Calculated properties

We ran DD-PBE0 on HSE06 geometries on Ga_Al-C_O in α-Al2O3 [No. 167] (charge -1, spin 1/2, about C1 symmetry, nucleus: Al with 5 O at 1.85 to 2.10 Å and 1 C at 1.98 Å, 1.98 Å from the atom with the most spin) (remark: the isotropic part lacks core polarization) and found that its isotropic hyperfine parameter a for ²⁷Al is 45.0 MHz and its axial part b of the aluminum-27 hyperfine interaction (A∥ = A_iso + 2b) is 5.94 MHz.
We ran r2SCAN on HSE06 geometries on Ti_Al-Si_Al in wurtzite AlN (charge 0, spin 1, about C1 symmetry, nucleus: Al with 4 N at 1.83 to 1.90 Å, 3.16 Å from the atom with the most spin) (remark: the isotropic part lacks core polarization) and found that its isotropic hyperfine parameter a for ²⁷Al is 13.6 MHz and its axial part b of the aluminum-27 hyperfine interaction (A∥ = A_iso + 2b) is 0.85 MHz.
We ran PBEsol on HSE06 geometries on Cl_O-Al_Zr in m-ZrO2 (charge -1, spin 1/2, on the O site with 3 Zr at a mean 2.09 Å, about C1 symmetry, nucleus: Al with 5 O at 1.82 to 2.03 Å and 1 Cl at 2.33 Å, part of the defect, 4.64 Å from the atom with the most spin) (remark: the isotropic part lacks core polarization) and found that its isotropic hyperfine parameter a for ²⁷Al is -0.17 MHz and its axial part b of the aluminum-27 hyperfine interaction (A∥ = A_iso + 2b) is 0.05 MHz.
When Y_Hf-Al_Hf in HfZrO4 [No. 7] (polar orthorhombic phase, Hf and Zr in alternate (001) planes, charge -1, spin 1/2, about C1 symmetry, nucleus: Al with 6 O at 1.90 to 2.01 Å, part of the defect, 1.9 Å from the atom with the most spin) is calculated with HSE (remark: this charge is never the stable one; the isotropic part lacks core polarization), the isotropic hyperfine parameter a for ²⁷Al is -30.2 MHz and the axial part b of the aluminum-27 hyperfine interaction (A∥ = A_iso + 2b) is 0.95 MHz.